First-principles data

an extra H atom in amorphous Ru37Ta37N26, in one cell, at the most stable site, with nearby atoms Ru 1.68, Ta 2.01, Ta 2.10 Å away
functional: r²SCAN
remark: a learned potential made the glass
QTAIM charge on H: -0.40 e
approximate partial atomic volume of hydrogen: 1.4 Å^3
largest single-atom displacement in the host matrix (species: Ta): 0.10 Å